At the PBEsol on HSE06 geometries level, a chromium substitutional on zinc (Cr(Zn)) in B4 ZnO (charge +1, spin 3/2, about Cs symmetry, nucleus: Cr with 4 O at 1.88 to 1.92 Å, part of the defect and with the most spin) (remark: transition-metal guests' couplings missed their lab check; the orbital term is left out, and may be large) shows an isotropic ⁵³Cr hyperfine coupling constant of 22.1 MHz and an anisotropic hyperfine constant b of ⁵³Cr (A∥ = a + 2b) of 3.46 MHz.
According to DD-PBE0 on HSE06 geometries, a chromium substitutional on boron (Cr(B)) in BN (F-43m, cubic) (charge -2, spin 5/2, about Td symmetry, nucleus: Cr with 4 N at 1.88 Å, part of the defect and with the most spin) (remark: transition-metal guests' couplings missed their lab check; the orbital term is left out, and may be large) has an isotropic ⁵³Cr hyperfine coupling constant of 13.8 MHz and an anisotropic hyperfine constant b of ⁵³Cr (A∥ = a + 2b) of 0.00 MHz.